Computed values

Task: estimate the HISS result for La2Al3Ga (space group Pmm2).
Answer: cell volume per atom 25 Å3/atom

Q: What does r²SCAN-L give for Ag2ZnSiS2Se2 (space group Fmm2)?
A: The cell volume per atom is 23 Å3/atom.